First-principles data

Task: estimate the B3LYP-D4/C-PCM result for the second transition state in the aqueous cleavage of the In-As bond of In(OH)2(H2O)-AsH2 (a cluster model of InAs) by water (6 further explicit waters, in pure water, hydrolysis; at this point: In-As breaks).
Answer: In–As distance to the leaving group 3.415 Å and unsigned wavenumber of the imaginary mode 47 1/cm

Q: What does B3LYP-D4/C-PCM give for the In(OH)2(H2O)-AsH2 InAs cluster at the second transition state of aqueous H2O2 oxidation of its In-As bond (3 further explicit waters, etchant at 1 mol/L, multistep oxidation; at this point: In-As breaks)?
A: The In–As distance to the leaving group is 3.227 Å and the unsigned wavenumber of the imaginary mode is 42 1/cm.